First-principles data

vdW-DF-cx run on NbSnS2Se2 (P3m1), +0.8% biaxial strain in the (0001) plane finished: DOS within ~0.2 eV of E_F = 0.437 states/eV per atom